{"compound": "Cd2HgTe3", "space_group": "Imm2", "system": "(010) surface, 13.8 Å film", "method": "MACE-MPA-0 (machine-learned potential)", "surface energy [J/m²]": 0.17}
{"compound": "CaC2-type yttrium dicarbide(001) slab", "system": "slab thickness = 12.3 Å", "method": "HSE", "remark": "doubtful: it includes the strain energy of another functional's geometry", "surface energy [J/m²]": 1.08}
{"compound": "CaMgCu(10-10) slab", "space_group": "P-62m", "system": "slab thickness = 6.5 Å", "method": "SevenNet-l3i5 (machine-learned potential)", "surface energy [J/m²]": 0.51}
{"compound": "Ni6SnTeSe(100) slab", "space_group": "I4mm", "system": "slab thickness = 3.7 Å", "method": "LDA", "remark": "doubtful: it includes the strain energy of another functional's geometry", "surface energy [J/m²]": 1.53}
{"compound": "CoIn2", "space_group": "Fddd", "system": "(100) surface, 7.7 Å film", "method": "HSE", "remark": "doubtful: it includes the strain energy of another functional's geometry", "surface energy [J/m²]": -0.09}
{"compound": "Ta4Ga2N(100) slab", "space_group": "Pbam", "system": "slab thickness = 3.6 Å", "method": "r2SCAN+SOC", "remark": "doubtful: it includes the strain energy of another functional's geometry", "surface energy [J/m²]": 2.61}
{"compound": "VSn2(0001) slab", "space_group": "P6422", "system": "slab thickness = 12.1 Å", "method": "PET-OMat-S (machine-learned potential)", "surface energy [J/m²]": 0.68}
{"compound": "Nb2W8Mo(001) slab", "space_group": "C2/m", "system": "slab thickness = 13.7 Å", "method": "PET-MAD-S 1.6 (machine-learned potential)", "surface energy [J/m²]": 3.58}
{"compound": "ordered Rb2S0.5Se0.5(11-20) slab", "space_group": "R-3m", "system": "slab thickness = 5.5 Å", "method": "GGA-PBEsol", "surface energy [J/m²]": 0.21}
{"compound": "Ta2NbWC4(11-20) slab", "space_group": "R3m", "system": "slab thickness = 7.8 Å", "method": "N12", "remark": "doubtful: it includes the strain energy of another functional's geometry", "surface energy [J/m²]": 3.33}
{"compound": "Rb3OI", "space_group": "P63/mmc", "system": "(11-20) surface, 15.4 Å film", "method": "r²SCAN", "surface energy [J/m²]": 0.14}
{"compound": "Ta3W2C5(010) slab", "space_group": "Immm", "system": "slab thickness = 4.4 Å", "method": "GGA-PBEsol", "surface energy [J/m²]": 1.72}